First-principles data

crystal	space group	case	method	remark	result	expt.
rhombohedral CoAgSi₄ (112̄0) surface	No. 166	3.8 Å thin film	DFT-PBEsol	-	workfunction 4.80 eV	-
orthorhombic WMoSTe₃	No. 26	free-standing 2D crystal, layer count 2	PBE0@PBE	-	calculated band gap E_g 1.83 eV	-
α-SnS	Pnma	(010) surface, 4.0 Å film	HSE06@PBE	-	calculated band gap E_g 1.86 eV	bulk SnS (orthorhombic, Pnma): band gap = 1.1 eV (approximate)
monoclinic Al₅PAs₃Sb (010) surface	No. 8	4.1 Å thin film	HSE06@PBE	-	calculated minimum direct band gap 2.619 eV	-
rock-salt sodium fluoride (001) surface	-	6.8 Å thin film	DFT-PBE	-	E_vac − E_CBM 1.01 eV	-
monoclinic Al₃B₅N₈	No. 8	neutral antisite B on the Al sublattice (site 2 of 3), supercell size: 32 atoms, reference: pure elements	PET-OMat-S (machine-learned potential)	-	formation enthalpy -0.10 eV	-
Ga2PSb	Pmn21	(100) surface, 8.3 Å film	PBE+D3	-	ionisation energy 5.05 eV	-
MgCdZnTe3	P3m1	neutral Cd-on-Te antisite (next to 3 Mg and 1 Zn), 24-atom cell, from the pure elements	r2SCAN+D4	-	formation enthalpy 4.52 eV	-
Sc2InGaN4	I4/mmm	Co substituting for Ga, 1 in 4	DFT-HSE06	-	calculated width of the largest electronic gap close to E_F 1.509 eV; calculated HOMO-LUMO energy gap ΔE_HL 1.509 eV	-
Au2AgSn	P-6m2	-	DFT (LDA)	-	mean atomic volume 20.4 Å^3/atom	-
monoclinic HfSn₂SSe₅	No. 8	free-standing 2D crystal, number of layers: 1	HSE06@PBE	-	calculated band gap E_g 1.02 eV	-
monoclinic Pd₂Ni₃	No. 12	-	MACE-MPA-0 (machine-learned potential)	without LO-TO splitting	maximum zone-center phonon frequency (no LO-TO splitting) 236 cm^-1	-